ordered Sb8Te2.5Se0.5 (P2/m); r2SCAN+rVV10; energy of mixing from Sb8Te3 and Sb8Se3 in the R-3m structure -0.902 meV/atom